First-principles data

Formula & Space group & System & Functional & Remark & Result \\
\hline
Fe$_3$Ni & No. 223 & - & PBEsol+SOC & - & net magnetic moment 2.05 μB per atom \\
AlNbO$_4$ & No. 18 & (100) biaxial strain, ε = -0.5% & DFT (PBEsol) & without LO-TO splitting & highest zone-center phonon frequency 826 cm⁻¹ \\